harmonic transition-state theory on rev-vdW-DF2 predicts that the bond-breaking step CH₃CH(CH₃)OH* → CH₃C(CH₃)OH* + hydrogen adatom on molybdenum (110) with a preadsorbed CH₂CHCHCH₂ density of 1.8 nm⁻² (1.12 nm² surface supercell) (remark: this method missed its lab check on clean surfaces' barriers; the layer has a lower arrangement that the search missed; may be too fast, as any rise to the separated fragments isn't counted) has a log10 of the forward rate constant in s⁻¹ (200 °C) of 4.3, a log10 of the forward rate constant in s⁻¹ (300 °C) of 5.8 and a log10 of the forward rate constant in s⁻¹ (400 °C) of 6.8.